r2SCAN+rVV10 gives a substrate-free MoS2 monolayer with sulfur vacancies on 1/16 of its top-face S sites and adsorbed H2S (adsorbed as the whole molecule, 0.72 per square nanometre) a d_min(S_ads-Mo_surf) of 2.43 Å and a largest change in sulfur-hydrogen bond length on adsorption of 0.050 Å.
r2SCAN+rVV10 predicts that thiophene adsorbed on bare Mo(110) (adsorbed as the whole molecule, 0.89 per square nanometre) (remark: at best metastable, as a reacted form is lower in r2SCAN+rVV10) has a d_min(S_ads-Mo_surf) of 2.46 Å, a d_min(C_ads-Mo_surf) of 2.15 Å, a largest change in sulfur-carbon bond length on adsorption of 0.146 Å, a largest change in C-C bond length on adsorption of 0.103 Å and a largest change in carbon-hydrogen bond length on adsorption of 0.024 Å.
r2SCAN+rVV10 predicts that MeSH adsorbed on bare β-Mo2N(001) (adsorbed as the whole molecule, 0.69 per square nanometre) (remark: the surface is metastable, as it has a lower form; at best metastable, as a reacted form is lower in r2SCAN+rVV10) has a d_min(S_ads-Mo_surf) of 2.50 Å, a largest change in sulfur-carbon bond length on adsorption of 0.010 Å, a largest change in sulfur-hydrogen bond length on adsorption of 0.008 Å and a largest change in carbon-hydrogen bond length on adsorption of 0.005 Å.